Calculated properties

When intermetallic ScZr₂Al₆ (P6/mmm, no. 191) is calculated with SCAN+rVV10 (remark: doubtful: it includes the strain energy of another functional's geometry), the enthalpy of formation is -0.5 eV/atom.
We ran DD-RSH-CAM on Mg₄InGaSb₂N₈ (Pm, no. 6) and found that its calculated band gap E_g is 2.9 eV.